First-principles data

According to RPBE on rescaled r2SCAN geometries, the Cl-F pair (Cl off-centre on a vacant Ru site and F off-centre on a vacant Ru site) in ruthenium metal in P6₃/mmc (96-site cell, pair separation 2.94 Å (lattice sites 3.79 Å apart), no host neighbours in common, CN(Cl–Ru) = 3, CN(F–Ru) = 3) (remark: the same calculation in r2SCAN missed its lab check on indium's pairs in Cu and Ag; may include binding to the vacancies beside the guests) has a binding energy (positive if they attract) of 0.226 eV.
At the r²SCAN level, the F-H pair (F off-centre on a vacant Mo site and interstitial H) in molybdenum in Im3̄m (108-site supercell, F–H distance 2.37 Å, no shared host neighbors, F coordinated by 5 Mo and H by 3 Mo) (remark: not checked against measurements; may include binding to the vacancy beside F; the interaction reaches far, so further shells and periodic images may matter) shows a binding energy (positive if they attract) of 0.987 eV.